Calculated properties

At the DD-PBE0 on HSE06 geometries level, a Ca substitutional on Al neighboring a Ga substitutional on Al in AlN (charge +1, spin 1, about C1 symmetry, nucleus: N with 3 Al at 1.91 to 1.94 Å and 1 Ca at 2.23 Å, 3.75 Å from the atom with the most spin) shows an isotropic ¹⁴N hyperfine coupling a of 10.9 MHz, an axial ¹⁴N hyperfine coupling b (A∥ = a + 2b) of 17.8 MHz, a quadrupole coupling eQVzz/h of ¹⁴N of 5.23 MHz and a net spin on the atom (in its Voronoi cell) of 0.752 electrons.